Computed values

We ran r2SCAN+rVV10 on wurtzite Al$_{0.75}$Sc$_{0.25}$N co-doped with Zn (2.08% of cation sites) and Hf (2.08% of cation sites) (σ = 0, monodomain, single SQS configuration, Al$_{34}$Sc$_{12}$HfZnN$_{48}$) (remark: not checked against measurements) and found that its stiffness matrix element C11 is 324 GPa, its stiffness matrix element C12 is 148 GPa, its stiffness matrix element C13 is 130 GPa, its stiffness matrix element C33 is 246 GPa and its stiffness matrix element C44 is 102 GPa.
When V_O + Cl near the interface of a-SiO$_2$ on a-InGaZnO$_4$ (0.3 angstroms inside the SiO$_2$ (amorphous) from interface 1) is calculated with HISS (remark: one site in one model; a nearby site is lower; a lower state of another sort isn't counted; not checked against measurements), the passivation reaction energy referenced to Cl$_2$ molecules, with the Fermi level at mid-gap of amorphous InGaZnO$_4$ (negative = exothermic) is -0.48 eV and the energy of reaction for passivation from HCl with 1/2 H$_2$ given off, Fermi energy at midgap of amorphous InGaZnO$_4$ (negative = exothermic) is 0.54 eV.